Computed values

clean (111) surface of copper, surface Cu atom (bonded to 9 Cu, and to Zr of the adsorbate; 0.3 Å below the adsorbate-free surface's top heavy atom) beside intact adsorbed ZrBr4, coverage 1.14 per nm² | r2SCAN+rVV10 | smallest bond length d(Cu–Cu) 2.36 angstrom | max. Cu-Cu bond distance 2.54 angstrom | bond length between surface Cu and adsorbate Zr 2.42 angstrom